Calculated properties

Within DFT (PBEsol), interstitial B at the Σ3 (112)[1-10] symmetric tilt grain boundary in CsCl-type RhAl (one solute atom per 0.87 nm²) (remark: not checked against measurements) is found to have an E_seg,min (bulk interstitial reference in RhAl, negative = bound) of -2.35 eV.